Simulation summary

1. ordered PtSe0.5Te0.5, ultrathin sheet, two layers, turned 180°, Se over Pt: DFT (LDA) (remark: doubtful) work function 4.78 eV
2. CuAl2S4, sheet, two layers, parallel, S over Cu: PBE+D3 (remark: doubtful) work function 6.59 eV
3. B2S2Te, ultrathin sheet: revPBE+D3(BJ) work function 3.56 eV
4. C (carbon), ultrathin sheet, two layers, parallel, C over a hollow: DFT-PBEsol (remark: doubtful) work function 4.36 eV
5. GeSb2Se4, sheet, two layers, turned 180°, Se over a deeper Se: DFT (LDA) (remark: doubtful) work function 5.73 eV
6. SnSTe, ultrathin sheet, two layers, parallel, Te over S: r²SCAN+D3(BJ) (remark: doubtful) work function 5.69 eV
7. ordered Zr0.5Ti0.5Br, ultrathin sheet, two layers, parallel, Br over Ti: DFT (LDA) (remark: doubtful) work function 4.41 eV
8. CoTe2 (cobalt ditelluride), ultrathin sheet, two layers, turned 180°, Te over Te: rev-vdW-DF2 work function 5.04 eV
9. ZnIn2S4 (ZIS), ultrathin sheet, two layers, turned 180°, S over Zn: PBE+D3(BJ) (remark: doubtful) work function 6.81 eV
10. NbSSe, ultrathin sheet: PBE+D3(BJ) (remark: doubtful) work function 5.84 eV
11. NbS2, sheet, two layers, parallel, S over S: PBE+D3(BJ) work function 6.08 eV
12. TaS2 (tantalum(IV) sulfide), ultrathin sheet: MS2 work function 6.04 eV